First-principles data

At the r2SCAN on r2SCAN+rVV10 geometries level, a surface Rh atom (bonded to 9 Rh, and to O of the adsorbate; 0.1 Å above the adsorbate-free surface's top heavy atom; one of 4 alike) beside reacted RuO4 (split into O3Ru (on Rh) and O (on Rh)) on clean Rh(111) surface (surface coverage 1.01 nm⁻²) (remark: other products may be lower) shows a Bader charge of Rh (ground state) of 0.20 e, a Bader charge of Rh (with the core hole, counting its charge) of 0.06 e and a range of the initial-state Rh 3d5/2 shifts over the like atoms (highest less lowest) of 0.23 eV.